| Crystal | Case | Functional | Remark | Quadrupole coupling C_Q of ¹¹⁵In [MHz] |
|---|---|---|---|---|
| amorphous InGaZnO4 of low density (5.53 g/cm³) | In atom (bonded to 4 O; 3.80 Å from the defect) at interstitial H (charge +1; as a hydroxyl; nearest metals Ga at 2.4 Å, Ga at 2.5 Å, In at 2.7 Å, Ga at 2.8 Å and In at 3.5 Å) | LAK on r²SCAN geometries | such values missed their lab check, which had only other elements; a learned potential made the glass | 137 |